Within r²SCAN+rVV10, the (100) surface of HgZn2S3 (Imm2) is found to have an ionization potential of 6.1 eV.
Within r²SCAN+rVV10, the (001) surface of brannerite-type MgV2O6 (C2/m) is found to have an ionization potential of 7.4 eV.
Within r²SCAN+U, the (10-11) surface of black dioptase (CuSiO3) (R-3) is found to have an ionization potential of 7.0 eV.
ZnInAlS₄(100) surface (I4̄) was studied in r²SCAN+rVV10, where its ionization potential equals 6.6 eV.
Within r2SCAN meta-GGA, wurtzite-stannite Cu₂MgSnS₄(010) surface is found to have an ionization potential of 5.3 eV.
ZnMo₂O₄(010) surface (Ima2) was studied in r2SCAN meta-GGA, where its ionization potential equals 3.7 eV.
Within r2SCAN meta-GGA, KCu₂NbS₄(010) surface (Ama2) is found to have an ionization potential of 4.8 eV.
The (10-1) surface of LaTa3O9 (P21/m) was studied in r2SCAN meta-GGA, where its ionization potential equals 7.0 eV.
Within r²SCAN+rVV10, LiAgSiF₆(101̄0) surface (P3̄1c) is found to have an ionization potential of 6.2 eV.
Within r2SCAN meta-GGA, Li₃RhH₄(010) surface (Cmcm) is found to have an ionization potential of 2.7 eV.
Within r²SCAN+rVV10, the (210) surface of CdZn4Se5 (I-4) is found to have an ionization potential of 6.0 eV.
Within r²SCAN+rVV10, Ba₂GeAs₂(111̄) surface (P2₁/c) is found to have an ionization potential of 3.1 eV.
Within r²SCAN+U, CrZrSbO₆(110) surface (P4₂nm) is found to have an ionization potential of 6.5 eV.
Within r²SCAN+rVV10, Ca₃Al₃N₅(101̄) surface (P1̄) is found to have an ionization potential of 3.3 eV.
K₂Sb₄S₇(110) surface (C2/c) was studied in r²SCAN+rVV10, where its ionization potential equals 5.3 eV.
Within r2SCAN meta-GGA, La₃CuSiSe₇(101̄0) surface (P6₃) is found to have an ionization potential of 5.4 eV.
CaCd₂Se₂S(100) surface (Cmc2₁) was studied in r²SCAN+rVV10, where its ionization potential equals 6.7 eV.
Within r2SCAN meta-GGA, rhombohedral LaOF(0001) surface is found to have an ionization potential of 6.0 eV.
Y₂N(0001) surface (R3̄m) was studied in r2SCAN meta-GGA, where its ionization potential equals 3.8 eV.
Within r²SCAN+rVV10, the (130) face of BiMg₂O₂(PO₄) (Cmcm) is found to have an ionization potential of 5.5 eV.
The (201) surface of SrTa2O6 (Pnma) was studied in r2SCAN meta-GGA, where its ionization potential equals 6.0 eV.
HfTi₂O₆(110) surface (P4₂/mnm) was studied in r2SCAN meta-GGA, where its ionization potential equals 7.7 eV.
Sr₂Ru₃O₁₀(100) surface (C2/m) was studied in r²SCAN+rVV10, where its ionization potential equals 4.3 eV.
BaC₂O₂N₄·3H₂O(101) surface (Pnma) was studied in r²SCAN+rVV10, where its ionization potential equals 7.1 eV.